Simulation summary

calcium manganese oxide Ca2MnO4 in Cmce
functional: r2SCAN+U
V_zz(Ca): -3.19 ×10²¹ V/m²
EFG asymmetry parameter η at the Ca site: 0.98
absolute value of the nuclear quadrupole coupling constant of calcium: 3.14 MHz
highest Ca NQR frequency: 0.604 MHz
V_zz(Mn): -0.25 ×10²¹ V/m²
EFG asymmetry parameter η at the Mn site: 0.09

intermetallic MnRhPdSn in I-4m2
functional: DFT (r2SCAN)
V_zz(Mn): 0.43 ×10²¹ V/m²
EFG asymmetry parameter η at the Mn site: 0.00
absolute value of the nuclear quadrupole coupling constant of manganese: 3.43 MHz
highest Mn NQR frequency: 1.03 MHz
V_zz(Rh): -0.36 ×10²¹ V/m²
EFG asymmetry parameter η at the Rh site: 0.47